Computed values

Task: estimate the PBEsol result for F diffusion along the Ir(111)/Ti-terminated TiN(111) coincidence interface (coincidence-site match of 16:13 surface cells, θ = 13.9°, TiN strain 0.8%, 0.8%) (remark: the same calculation in r2SCAN missed its lab check; an idealized interface).
Answer: migration barrier of the interstitial F (along [-101]) 2.10 eV and migration barrier of the interstitial F (along [1-21]) 2.10 eV